First-principles data

α-cristobalite SiO2(101) with 4.9 single silanols per nm², reaction O-SiH3* + H2O2 → O-SiH2(OOH)* + H2 (co-reactant's ligand exchange; following O-H* + SiH3(NiPr2) → O-SiH3* + HNiPr2; the grafted Si is bonded to one O of the surface), 1.63 nm² cell / transition-state theory on ωB97M-V//r2SCAN+rVV10 (remark: r2SCAN+rVV10 missed its lab check on barriers; a lower path may exist) / lg(r/s⁻¹) per free surface site, gas → TS, 1 Torr, 100 °C -10.4 / lg(r/s⁻¹) per free surface site, gas → TS, 1 Torr, 200 °C -8.3 / lg(r/s⁻¹) per free surface site, gas → TS, 1 Torr, 300 °C -6.9 / lg(r/s⁻¹) per free surface site, gas → TS, 1 Torr, 400 °C -5.9 / log10(k/s⁻¹) from the adsorbed state at 100 °C -6.9 / log10(k/s⁻¹) from the adsorbed state at 200 °C -3.1
clean Si(001)-(2×1) modelled with a four-dimer supercell, reaction SiH2Cl2(g) → SiHCl2* + H* (dissociative adsorption) at the two atoms of one dimer (bare Si and bare Si), 1.18 nm² cell / transition-state theory on RPBE//r2SCAN+rVV10 (remark: r2SCAN+rVV10 missed its lab check on barriers; a barrierless path may exist) / lg(r/s⁻¹) per free surface site, gas → TS, 1 Torr, 400 °C -2.9 / lg(r/s⁻¹) per free surface site, gas → TS, 1 Torr, 600 °C -1.8 / lg(r/s⁻¹) per free surface site, gas → TS, 1 Torr, 800 °C -1.1 / lg(r/s⁻¹) per free surface site, gas → TS, 1 Torr, 1000 °C -0.6
Si0.5Ge0.5(100), with OH on each dimer's Si and H on its Ge, on alternate sides of the row, etch step (*Ge)2(*GeH)Si(OH) + HF(g) → (*Ge)2(*GeH)SiF + H2O(g) (HF replacing OH), at the Si that starts bonded to O at 1.66, Ge at 2.39, Ge at 2.39 and Ge at 2.46 Å, whose 1.66 Å bond breaks, 1.22 nm² cell / transition-state theory on HSE06-D3(BJ)//r2SCAN+rVV10 (remark: r2SCAN+rVV10 missed its lab check on barriers; one random arrangement of the alloy) / common logarithm of the rate in s⁻¹ per empty site for crossing the barrier from the gas at 1 Torr and 25 °C -8.1 / common logarithm of the rate in s⁻¹ per empty site for crossing the barrier from the gas at 1 Torr and 250 °C -3.7 / common logarithm of the rate in s⁻¹ per empty site for crossing the barrier from the gas at 1 Torr and 600 °C -1.3 / log10(k/s⁻¹) for barrier crossing from the adsorbed state at 25 °C -7.8 / log10(k/s⁻¹) for barrier crossing from the adsorbed state at 250 °C 0.8 / log10(k/s⁻¹) for barrier crossing from the adsorbed state at 600 °C 5.3
hydroxylated beta-Ga2O3 (010) surface with 5.8 terminal and 5.8 bridging OH groups per square nanometre, reaction O-H* + InCp → O-In* + CpH (first ligand exchange), 1.37 nm² cell / transition-state theory on RPBE//r2SCAN+rVV10 (remark: r2SCAN+rVV10 missed its lab check on barriers) / lg(r/s⁻¹) per free surface site, gas → TS, 1 Torr, 100 °C -11.0 / lg(r/s⁻¹) per free surface site, gas → TS, 1 Torr, 200 °C -8.3 / lg(r/s⁻¹) per free surface site, gas → TS, 1 Torr, 300 °C -6.5 / lg(r/s⁻¹) per free surface site, gas → TS, 1 Torr, 400 °C -5.3
clean InP (110) facet, reaction CBr4(g) → CBr3* + Br* (dissociative adsorption; CBr3 goes to the P atom and Br to the In atom) at two top atoms that surface each other across a trough (bare In and bare P), 1.47 nm² cell / transition-state theory on HSE06-D3(BJ)//r2SCAN+rVV10 (remark: r2SCAN+rVV10 missed its lab check on barriers) / lg(r/s⁻¹) per free surface site, gas → TS, 1 Torr, 400 °C 3.8 / lg(r/s⁻¹) per free surface site, gas → TS, 1 Torr, 550 °C 3.6 / lg(r/s⁻¹) per free surface site, gas → TS, 1 Torr, 700 °C 3.5 / log10(k/s⁻¹) from the adsorbed state at 400 °C 9.3 / log10(k/s⁻¹) from the adsorbed state at 550 °C 10.1 / log10(k/s⁻¹) from the adsorbed state at 700 °C 10.7
ScF3(100) at its fivefold site, ligand transfer F* + SiCl2(CH3)2 → Cl* + SiFCl(CH3)2, which hands Cl to a top Sc atom (originally bonded to 5 F), 1.62 nm² cell / transition-state theory on HSE06-D3(BJ)//r2SCAN+rVV10 (remark: r2SCAN+rVV10 missed its lab check on barriers) / log10 of the pseudo-first-order rate constant in s⁻¹ per free site, from the gas at 1 Torr and 150 °C 1.0 / log10 of the pseudo-first-order rate constant in s⁻¹ per free site, from the gas at 1 Torr and 250 °C 0.6 / log10 of the pseudo-first-order rate constant in s⁻¹ per free site, from the gas at 1 Torr and 350 °C 0.3 / log10(k/s⁻¹) from the adsorbed state at 150 °C 2.6 / log10(k/s⁻¹) from the adsorbed state at 250 °C 4.2 / log10(k/s⁻¹) from the adsorbed state at 350 °C 5.3
4H-SiC(0001) with bilayer-height steps and H termination away from the reaction site, reaction SiH2Cl2(g) → SiHCl2* + H* (dissociative adsorption; SiHCl2 goes to the C atom and H to the Si atom) at an atom of a step's edge and a top atom bonded to it (bare C and bare Si), 2.62 nm² cell / transition-state theory on HSE06-D3(BJ)//r2SCAN+rVV10 (remark: r2SCAN+rVV10 missed its lab check on barriers) / lg(r/s⁻¹) per free surface site, gas → TS, 1 Torr, 1100 °C 2.9 / lg(r/s⁻¹) per free surface site, gas → TS, 1 Torr, 1350 °C 2.7 / lg(r/s⁻¹) per free surface site, gas → TS, 1 Torr, 1600 °C 2.6 / log10(k/s⁻¹) from the adsorbed state at 1100 °C 11.0 / log10(k/s⁻¹) from the adsorbed state at 1350 °C 11.2 / log10(k/s⁻¹) from the adsorbed state at 1600 °C 11.3
otherwise H-covered Si0.25Ge0.75(001)-2×1, reaction SiHCl3(g) → SiHCl2* + Cl* (dissociative adsorption) at the two atoms of one dimer (bare Si and bare Si), 2.51 nm² cell / transition-state theory on HSE06-D3(BJ)//r2SCAN+rVV10 (remark: r2SCAN+rVV10 missed its lab check on barriers; one random arrangement of the alloy) / lg(r/s⁻¹) per free surface site, gas → TS, 1 Torr, 300 °C 3.5 / lg(r/s⁻¹) per free surface site, gas → TS, 1 Torr, 400 °C 3.2 / lg(r/s⁻¹) per free surface site, gas → TS, 1 Torr, 500 °C 3.0 / log10(k/s⁻¹) from the adsorbed state at 300 °C 10.1 / log10(k/s⁻¹) from the adsorbed state at 400 °C 10.3 / log10(k/s⁻¹) from the adsorbed state at 500 °C 10.5
NiCl2(10-14), ligand transfer Cl* + CF3COOH → CF3COO* + HCl, which hands CF3COO to a top Ni atom (originally bonded to 5 Cl), 1.44 nm² cell / transition-state theory on ωB97M-V//r2SCAN+rVV10 (remark: r2SCAN+rVV10 missed its lab check on barriers; a lower path may exist; the products lie above the transition state) / log10 of the pseudo-first-order rate constant in s⁻¹ per free site, from the gas at 1 Torr and 150 °C 0.0 / log10 of the pseudo-first-order rate constant in s⁻¹ per free site, from the gas at 1 Torr and 250 °C 0.0 / log10 of the pseudo-first-order rate constant in s⁻¹ per free site, from the gas at 1 Torr and 350 °C 0.1 / log10(k/s⁻¹) from the adsorbed state at 150 °C 2.4 / log10(k/s⁻¹) from the adsorbed state at 250 °C 4.4 / log10(k/s⁻¹) from the adsorbed state at 350 °C 5.8
Si(001)-(2×1) with H on the surrounding sites and one subsurface As atom right under the reaction site, reaction Si2H6(g) → SiH3* + SiH3* (dissociative adsorption) at the two atoms of one dimer (bare Si and bare Si), 2.36 nm² cell / transition-state theory on rev-vdW-DF2//r2SCAN+rVV10 (remark: r2SCAN+rVV10 missed its lab check on barriers; a lower path may exist) / lg(r/s⁻¹) per free surface site, gas → TS, 1 Torr, 400 °C -3.7 / lg(r/s⁻¹) per free surface site, gas → TS, 1 Torr, 600 °C -2.2 / lg(r/s⁻¹) per free surface site, gas → TS, 1 Torr, 800 °C -1.2 / lg(r/s⁻¹) per free surface site, gas → TS, 1 Torr, 1000 °C -0.5 / log10(k/s⁻¹) from the adsorbed state at 400 °C 3.9 / log10(k/s⁻¹) from the adsorbed state at 600 °C 5.9
bare α-Al2O3(0001), etch step CF4(g) → CF2 (on 1 O) + 2 F (each on 1 Al) (CF4 breaking its C-F bond), 1.37 nm² cell / transition-state theory on rev-vdW-DF2//r2SCAN+rVV10 (remark: not checked against measurements) / log10 of the pseudo-first-order rate constant in s⁻¹ per free site, from the gas at 1 Torr and 25 °C -20.9 / log10 of the pseudo-first-order rate constant in s⁻¹ per free site, from the gas at 1 Torr and 250 °C -11.0 / log10 of the pseudo-first-order rate constant in s⁻¹ per free site, from the gas at 1 Torr and 600 °C -5.6 / log10(k/s⁻¹) from the adsorbed state at 25 °C -14.7 / log10(k/s⁻¹) from the adsorbed state at 250 °C -3.1 / log10(k/s⁻¹) from the adsorbed state at 600 °C 3.1
ZnF2(110), ligand transfer F* + SiHCl(CH3)2 → Cl* + SiHF(CH3)2, which hands Cl to a top Zn atom (originally bonded to 5 F), 1.65 nm² cell / transition-state theory on r2SCAN+rVV10 (remark: this method missed its lab check on barriers) / log10 of the pseudo-first-order rate constant in s⁻¹ per free site, from the gas at 1 Torr and 250 °C 2.1 / log10 of the pseudo-first-order rate constant in s⁻¹ per free site, from the gas at 1 Torr and 350 °C 1.9 / log10(k/s⁻¹) from the adsorbed state at 150 °C 1.7 / log10(k/s⁻¹) from the adsorbed state at 250 °C 3.8 / log10(k/s⁻¹) from the adsorbed state at 350 °C 5.2